DFT results

compound & system & functional & remark & attractive interaction energy with a neighbouring Hf vacancy (negative if repulsive) [eV] & relative activation energy for vacancy hopping vs Hf (barrier difference less binding) [eV] \\
\hline
Zn atom occupying an Hf site in amorphous Hf$_{41}$Si$_{11}$N$_{48}$ & mean over sites & RPBE on r2SCAN geometries & not checked against measurements; a learned potential made the glass; some hops differ from the host atom's; only 2 sites gave a value; sites were chosen for an easy hop of the host's atom & -0.56 & -1.16 \\